DFT results

Task: estimate the r²SCAN result for Mg2GaSi2N5 in P21.
Answer: volume 10.8 A^3/atom

Task: estimate the r²SCAN+rVV10 result for SrBi₂O₄ (strontium bismuth oxide) in I4/mmm, #139.
Answer: volume 17.4 A^3/atom

Q: What does r²SCAN+D4 give for C₆O₂Cl₆ in P-1, #2?
A: The E_f is -0.23 eV/atom.

Task: estimate the LDA against the same mixture result for NaYS2 in R-3m (compare: mixture).
Answer: energy above the competing phase assemblage in the local-density approximation -102 meV/atom